Computed values

LaZrCoAu [Amm2]
functional: PW91
formation energy: -0.29 eV per atom